Task: estimate the DFT (r2SCAN) result for Mg2RuSi2 [C2/m, #12].
Answer: first-neighbor distance r(Ru–Si) 2.34 Å, NN Si–Si separation 2.35 Å and first-neighbor distance r(Mg–Si) 2.77 Å

Task: estimate the DFT (r2SCAN) result for Ca2PuIr2 [Immm, #71].
Answer: NN Ir–Ir separation 2.59 Å, first-neighbor distance r(Pu–Ir) 2.68 Å and first-neighbor distance r(Ca–Ir) 3.11 Å

Task: estimate the r2SCAN+U+rVV10 result for Cs2TlMnCl6 [Fm-3m, #225].
Answer: first-neighbor distance r(Mn–Cl) 2.47 Å, first-neighbor distance r(Tl–Cl) 2.82 Å and first-neighbor distance r(Cs–Cl) 3.74 Å

Task: estimate the DFT (r2SCAN) result for Ba3Ir4Si16 [I4/mmm].
Answer: first-neighbor distance r(Ir–Si) 2.40 Å, NN Si–Si separation 2.44 Å and first-neighbor distance r(Ba–Si) 3.34 Å

Q: What does DFT (r2SCAN) give for NaAg5F6 [C2/m, #12]?
A: The first-neighbor distance r(Na–F) is 2.25 Å and the first-neighbor distance r(Ag–F) is 2.41 Å.

Q: What does r2SCAN+rVV10 give for CaAgBi2 [P4/nmm, #129]?
A: The first-neighbor distance r(Ag–Bi) is 2.94 Å, the NN Bi–Bi separation is 3.25 Å and the first-neighbor distance r(Ca–Bi) is 3.31 Å.

Task: estimate the DFT (r2SCAN) result for TiMnGa [P63/mmc, #194].
Answer: first-neighbor distance r(Mn–Ga) 2.52 Å and NN Ti–Ti separation 2.74 Å

Q: What does r2SCAN+rVV10 give for K2Sc2ZrS6 [C2/m, #12]?
A: The first-neighbor distance r(Zr–S) is 2.57 Å, the first-neighbor distance r(Sc–S) is 2.59 Å and the first-neighbor distance r(K–S) is 3.14 Å.

Q: What does DFT (r2SCAN) give for Mg3Ag7Ga2 [I4/mmm, #139]?
A: The first-neighbor distance r(Mg–Ag) is 2.80 Å, the first-neighbor distance r(Ag–Ga) is 2.81 Å and the NN Ag–Ag separation is 2.87 Å.

Q: What does DFT (r2SCAN) give for CrCoNi3 [P21/m, #11]?
A: The first-neighbor distance r(Co–Ni) is 2.44 Å, the NN Ni–Ni separation is 2.46 Å and the first-neighbor distance r(Cr–Ni) is 2.47 Å.

Q: What does DFT (r2SCAN) give for MgZr2Zn2 [P4/mbm, #127]?
A: The NN Zn–Zn separation is 2.60 Å, the first-neighbor distance r(Zr–Zn) is 2.75 Å and the first-neighbor distance r(Mg–Zn) is 2.93 Å.

Task: estimate the DFT (r2SCAN) result for Ba2RhAuGe [P4/nmm, #129].
Answer: first-neighbor distance r(Rh–Ge) 2.50 Å and first-neighbor distance r(Ba–Au) 3.14 Å

Task: estimate the DFT (r2SCAN) result for Sc5TiAs6 [C2/m].
Answer: first-neighbor distance r(Ti–As) 2.65 Å and first-neighbor distance r(Sc–As) 2.71 Å

Task: estimate the DFT (r2SCAN) result for Co6ZnGa5 [Cmmm].
Answer: first-neighbor distance r(Co–Ga) 2.46 Å and first-neighbor distance r(Co–Zn) 2.49 Å

Q: What does DFT (r2SCAN) give for FrKH4 [P1, #1]?
A: The NN H–H separation is 0.76 Å, the first-neighbor distance r(K–H) is 2.61 Å and the first-neighbor distance r(Fr–H) is 3.10 Å.

Task: estimate the r2SCAN+rVV10 result for Rb3TlTe4 [Immm, #71].
Answer: NN Te–Te separation 2.79 Å, first-neighbor distance r(Tl–Te) 3.23 Å and first-neighbor distance r(Rb–Te) 3.70 Å

Q: What does r2SCAN+rVV10 give for NaAgGaCl5 [C2/c, #15]?
A: The first-neighbor distance r(Ga–Cl) is 2.17 Å, the first-neighbor distance r(Ag–Cl) is 2.42 Å and the first-neighbor distance r(Na–Cl) is 2.61 Å.

Q: What does r2SCAN+rVV10 give for KU2Se6 [Immm, #71]?
A: The NN Se–Se separation is 2.69 Å, the first-neighbor distance r(U–Se) is 2.88 Å and the first-neighbor distance r(K–Se) is 3.34 Å.

Q: What does DFT (r2SCAN) give for Ba2Sn5Ge [I4mm]?
A: The first-neighbor distance r(Sn–Ge) is 2.96 Å and the first-neighbor distance r(Ba–Sn) is 3.62 Å.

Q: What does DFT (r2SCAN) give for Ni2Pd3Cu [P4/mmm, #123]?
A: The first-neighbor distance r(Ni–Pd) is 2.59 Å and the first-neighbor distance r(Pd–Cu) is 2.63 Å.

Q: What does r2SCAN+U give for Bi4FeAl7O18 [P2, #3]?
A: The first-neighbor distance r(Al–O) is 1.74 Å, the first-neighbor distance r(Fe–O) is 1.95 Å and the first-neighbor distance r(Bi–O) is 2.15 Å.

Q: What does DFT (r2SCAN) give for ScNi2Zn3 [P6/mmm]?
A: The NN Zn–Zn separation is 2.46 Å, the first-neighbor distance r(Ni–Zn) is 2.47 Å and the first-neighbor distance r(Sc–Ni) is 2.84 Å.

Q: What does DFT (r2SCAN) give for LiRaH3 [Pm-3m, #221]?
A: The first-neighbor distance r(Li–H) is 2.06 Å and the first-neighbor distance r(Ra–H) is 2.91 Å.

Q: What does DFT (r2SCAN) give for NiPdGa [Cm, #8]?
A: The first-neighbor distance r(Ni–Ga) is 2.48 Å, the first-neighbor distance r(Pd–Ga) is 2.48 Å and the NN Ni–Ni separation is 2.50 Å.